Compound	Space group	Theory	Net magnetic moment [μB/atom]
Tl2(OH)Cl	P21/m	r2SCAN+rVV10	0.00
MoV3N4	P63/mmc, No. 194	GGA-PBE	0.00
Ac2BaO4	P63/mmc, No. 194	r²SCAN	0.00
B8 beryllium telluride	-	r²SCAN	0.00